When the (Al_{Hf}–H_{i}) defect complex in baddeleyite-type HfO2 (global-minimum configuration found for each charge state) is calculated with hybrid DFT (HSE06) (remark: not checked against measurements), the change in formation energy at a hydrostatic volume change of -1.5% (charge -2, Fermi level at the valence band top) is 2 meV, the change in formation energy at a hydrostatic volume change of +1.5% (charge -2, Fermi level at the valence band top) is 33 meV, the change in formation energy at -2% biaxial strain in the (001) plane (charge -2, Fermi level at the valence band top) is -128 meV, the change in formation energy at +2% biaxial strain in the (001) plane (charge -2, Fermi level at the valence band top) is 50 meV, the change in formation energy at -1% strain under uniaxial stress along [100] (charge -2, Fermi level at the valence band top) is 82 meV and the change in formation energy at +1% strain under uniaxial stress along [100] (charge -2, Fermi level at the valence band top) is -71 meV.

When the Mg_{Ti} defect in alpha-Ti is calculated with DFT-PBEsol (remark: this method missed its lab check), the change in formation energy at a hydrostatic volume change of -1.5% is 30 meV, the change in formation energy at a hydrostatic volume change of +1.5% is -32 meV, the change in formation energy at -2% biaxial strain in the (001) plane is 30 meV, the change in formation energy at +2% biaxial strain in the (001) plane is -27 meV, the change in formation energy at -1% strain under uniaxial stress along [100] is 6 meV and the change in formation energy at +1% strain under uniaxial stress along [100] is -1 meV.

We ran hybrid DFT (HSE06) on the Ga_{i} defect in ZnGaInO4 (space group P2/m, #10) (cation-ordered structure, lowest-energy configuration for each charge state) (remark: the same atoms are lower as another defect; not checked against measurements) and found that its change in formation energy at a hydrostatic volume change of -1.5% (charge +1, Fermi level at the valence band top) is 423 meV, its change in formation energy at a hydrostatic volume change of +1.5% (charge +1, Fermi level at the valence band top) is -402 meV, its change in formation energy at -2% biaxial strain in the (001) plane (charge +1, Fermi level at the valence band top) is -199 meV, its change in formation energy at +2% biaxial strain in the (001) plane (charge +1, Fermi level at the valence band top) is 172 meV, its change in formation energy at -1% strain under uniaxial stress along [100] (charge +1, Fermi level at the valence band top) is -28 meV and its change in formation energy at +1% strain under uniaxial stress along [100] (charge +1, Fermi level at the valence band top) is 20 meV.

We ran hybrid DFT (HSE06) on the Nb_{Si} defect in alpha-quartz SiO2 (space group P3_221, #154) (global-minimum configuration found for each charge state) (remark: the supercell may bias an open shell's anisotropy; not checked against measurements) and found that its change in formation energy at a hydrostatic volume change of -1.5% (charge 0) is 53 meV, its change in formation energy at a hydrostatic volume change of +1.5% (charge 0) is -50 meV, its change in formation energy at -2% biaxial strain in the (001) plane (charge 0) is 78 meV, its change in formation energy at +2% biaxial strain in the (001) plane (charge 0) is -61 meV, its change in formation energy at -1% strain under uniaxial stress along [100] in the most favourable orientation (charge 0) is -7 meV and its change in formation energy at +1% strain under uniaxial stress along [100] in the most favourable orientation (charge 0) is -30 meV.

We ran hybrid DFT (HSE06) on the Y_{Zr} defect in ZrSiO4 (space group I4_1/amd, #141) (global-minimum configuration found for each charge state) (remark: the supercell may bias an open shell's anisotropy; not checked against measurements) and found that its change in formation energy at a hydrostatic volume change of -1.5% (charge 0) is 198 meV, its change in formation energy at a hydrostatic volume change of +1.5% (charge 0) is -198 meV, its change in formation energy at -2% biaxial strain in the (001) plane (charge 0) is 292 meV, its change in formation energy at +2% biaxial strain in the (001) plane (charge 0) is -258 meV, its change in formation energy at -1% strain under uniaxial stress along [100] in the most favourable orientation (charge 0) is 60 meV and its change in formation energy at +1% strain under uniaxial stress along [100] in the most favourable orientation (charge 0) is -72 meV.

We ran hybrid DFT (HSE06) on the (F_{O}–N_{O}) defect complex in β-Ga2O3 (space group C2/m, #12) (global-minimum configuration found for each charge state) (remark: not checked against measurements) and found that its change in formation energy at a hydrostatic volume change of -1.5% (charge 0) is 75 meV, its change in formation energy at a hydrostatic volume change of +1.5% (charge 0) is -75 meV, its change in formation energy at -2% biaxial strain in the (001) plane (charge 0) is 159 meV, its change in formation energy at +2% biaxial strain in the (001) plane (charge 0) is -152 meV, its change in formation energy at -1% strain under uniaxial stress along [100] (charge 0) is 22 meV and its change in formation energy at +1% strain under uniaxial stress along [100] (charge 0) is -22 meV.

When the (C_{N}–Si_{Al}) defect complex in AlN (global-minimum configuration found for each charge state) is calculated with hybrid DFT (HSE06) (remark: not checked against measurements), the change in formation energy at a hydrostatic volume change of -1.5% (charge +1, Fermi level at the valence band top) is 9 meV, the change in formation energy at a hydrostatic volume change of +1.5% (charge +1, Fermi level at the valence band top) is -9 meV, the change in formation energy at -2% biaxial strain in the (001) plane (charge +1, Fermi level at the valence band top) is -50 meV, the change in formation energy at +2% biaxial strain in the (001) plane (charge +1, Fermi level at the valence band top) is 75 meV, the change in formation energy at -1% strain under uniaxial stress along [100] in the most favourable orientation (charge +1, Fermi level at the valence band top) is -18 meV and the change in formation energy at +1% strain under uniaxial stress along [100] in the most favourable orientation (charge +1, Fermi level at the valence band top) is 12 meV.

We ran hybrid DFT (HSE06) on the Nb_{Mg} defect in MgO (global-minimum configuration found for each charge state) (remark: not checked against measurements) and found that its change in formation energy at a hydrostatic volume change of -1.5% (charge +3, Fermi level at the valence band top) is 183 meV, its change in formation energy at a hydrostatic volume change of +1.5% (charge +3, Fermi level at the valence band top) is -178 meV, its change in formation energy at -2% biaxial strain in the (001) plane in the most favourable orientation (charge +3, Fermi level at the valence band top) is 476 meV, its change in formation energy at +2% biaxial strain in the (001) plane in the most favourable orientation (charge +3, Fermi level at the valence band top) is -256 meV, its change in formation energy at -1% strain under uniaxial stress along [110] in the most favourable orientation (charge +3, Fermi level at the valence band top) is 175 meV and its change in formation energy at +1% strain under uniaxial stress along [110] in the most favourable orientation (charge +3, Fermi level at the valence band top) is 57 meV.